compound; space group; functional; electron eff. mass (ab plane) [m₀]
potassium gold oxide K₂AuO₂; I4/mmm, no. 139; r2SCAN; 5.6